{"compound": "bare α-quartz SiO2(0001), closed by siloxane bridges", "system": "band of the C-H stretch of CH3 bonded to N (one mode per cell) at the reacting site after the step SiMe3(NMe2) → SiMe3* + NMe2*, 1.4 nm² cell", "method": "r2SCAN+rVV10", "remark": "not checked against measurements; the product may have lower forms", "infrared intensity (per cell, field normal to the surface) [km/mol]": 0.2}